First-principles data

tetragonal titanium orthosilicate (TiSiO₄) (space group I4̄, no. 82), +3% biaxial (001) strain at constant perpendicular cell length | DFT (PBEsol) | mean NN distance 1.683 Å | distance from oxygen to the furthest atom in its first coordination sphere 1.832 Å
V3Zn6Al2Ga (space group C2/m) | DFT (r2SCAN) | calculated density 6.747 g cm⁻³ | mean NN distance 2.655 Å | unit-cell edge length a 9.392 Å | lattice parameter b 5.324 Å | lattice parameter c 6.585 Å | lattice parameter β (conventional cell) 91.48 °